formula; system; functional; remark; reaction energy per molecule relative to the uncoated surface and gas-phase molecules (negative = favorable) [eV]
α-cristobalite SiO2(101) surface with 4.9 single silanol groups per nm²; ordered monolayer of the silanetriol C6H8O3Si (O-H* + R-Si(OH)3 → O-Si(OH)2R* + H2O, R = phenyl), 4.9 molecules per nm², 2 per cell; r2SCAN+rVV10 on rev-vdW-DF2 geometries; "not checked against measurements; the silanes aren't cross-linked; includes a rearrangement of the surface"; -0.95
unmodified HfO2(001) in the monoclinic phase; ordered monolayer of the amine C4H11N (R-NH2 → RNH2*, R = butyl), 3.79 molecules per nm², 1 per cell; r2SCAN+rVV10 on rev-vdW-DF2 geometries; not checked against measurements; -1.99